DFT results

monoclinic YBiCoS₅ (space group P2₁) by r2SCAN+rVV10 (remark: the magnetic order is undecided) => largest atomic magnetic moment 0.99 μ_B, magnetization 0.07 T, ferromagnetic stabilization energy relative to the lowest competing magnetic order 0.0 meV per magnetic atom
orthorhombic AlGe₄ (space group Pmma) by r2SCAN meta-GGA => mass density 4.88 g/cm^3, energy relative to the most stable decomposition products 34 meV atom⁻¹, cohesive energy 3.79 eV atom⁻¹, density of states at the Fermi level 0.11 per eV per atom